{"compound": "tetragonal LaMgSi", "space_group": "P4/nmm", "method": "r2SCAN", "plasma frequency [eV]": 2.08, "rms Fermi velocity [×10⁵ m/s]": 3.79, "resistivity times mean free path [×10⁻¹⁶ Ω m²]": 46.1, "lowest plasma frequency [eV]": 1.75, "highest plasma frequency [eV]": 2.22, "resistivity times mean free path along best axis [×10⁻¹⁶ Ω m²]": 40.2}
{"compound": "monoclinic Ba₂CaSnS₄", "space_group": "P2/m", "method": "r²SCAN+rVV10", "energy of formation [eV/atom]": -1.9}
{"compound": "cubic Au₃VTe₄", "space_group": "P4̄3m", "method": "r²SCAN+rVV10", "distance to the next valence band [eV]": 0.00}
{"compound": "tetragonal KY₂Ti₂O₅S₂", "space_group": "P4/mmm", "method": "r2SCAN", "unscreened plasma energy of free electrons [eV]": 1.37, "least unscreened plasma energy over polarisations [eV]": 0.01, "lowest plasmon [eV]": 0.79, "width of clear window above plasmon [eV]": 3.29, "sunlight absorbed by an opaque piece [%]": 83, "daylight through a 10 nm film [%]": 95}
{"compound": "triclinic NbS₂ICl", "space_group": "P1̄", "method": "r²SCAN+rVV10", "volume [Å³/atom]": 25}
{"compound": "rhombohedral KYTeS", "space_group": "R3m", "method": "r²SCAN+rVV10", "mean electron mass [m_e]": 0.56}
{"compound": "monoclinic Sc₂Hf₅Zr₅", "space_group": "C2/m", "method": "r2SCAN", "absorption of a small sphere in water (400 to 700 nm) [μm²/μm³]": 18, "absorption of a small sphere in water (700 to 1350 nm) [μm²/μm³]": 4.9}
{"compound": "NaPb2PuO6", "space_group": "R3", "method": "r²SCAN shifted to the HSE06 gap", "refractive index at 589 nm (across c)": 2.61, "refractive index at 589 nm (along c)": 2.48}